At the SevenNet-0 (machine-learned potential) level, In$_{2}$Ga$_{3}$As$_{2}$Bi$_{3}$ (space group Imm2) shows a shear modulus (Hill average) of 12.88 GPa, a Young's modulus (Hill average) of 34.55 GPa, a Poisson's ratio (Hill average) of 0.341, a longitudinal speed of sound in a polycrystal of 2.898 km/s, a transverse speed of sound in a polycrystal of 1.422 km/s and an elastic Debye temperature of 150.2 K.